At the r2SCAN with HSE06 band edges level, chlorine incorporated on the oxygen sublattice in YAG (Al5Y3O12) (remark: a further charge may be stable; this method missed its lab check) shows a most positive thermodynamically stable charge state of 1 e and a minimum stable charge state of 0.00 e.

According to HSE06, In on Ca's site in CaF2 [Fm-3m] (remark: a further charge may be stable; this method missed its lab check) has a most positive thermodynamically stable charge state of 1 e.

According to DD-RSH-CAM, interstitial argon in hexagonal La2O3 [P-3m1] (remark: the carriers may be the host's own; a lower state may be missing; the guest may have taken a host atom's site; a further charge may be stable; this method missed its lab check) has a most positive thermodynamically stable charge state of 2 e.

At the HSE06 level, silicon incorporated on the arsenic sublattice in cubic BAs (remark: not checked against measurements) shows a most positive thermodynamically stable charge state of 0.00 e and a minimum stable charge state of -1 e.

According to HSE06, tantalum incorporated on the hafnium sublattice in 1T-HfS2 (remark: this method missed its lab check) has a most positive thermodynamically stable charge state of 1 e and a minimum stable charge state of -1 e.

At the r2SCAN with HSE06 band edges level, niobium incorporated on the zinc sublattice in GaInZnO4 [R3m] (remark: a further charge may be stable) shows a most positive thermodynamically stable charge state of 3 e and a minimum stable charge state of 1 e.

According to r2SCAN with HSE06 band edges, magnesium incorporated on the gallium sublattice in beta-Ga2O3 [C2/m] (on the 4i site with 6 O neighbours at a mean 2.00 Å) (remark: a further charge may be stable; this method missed its lab check) has a most positive thermodynamically stable charge state of 0.00 e and a minimum stable charge state of -1 e.

At the DD-RSH-CAM level, interstitial boron in quartz-type GeO2 (remark: a lower state may be missing; this method missed its lab check) shows a most positive thermodynamically stable charge state of 3 e and a minimum stable charge state of -1 e.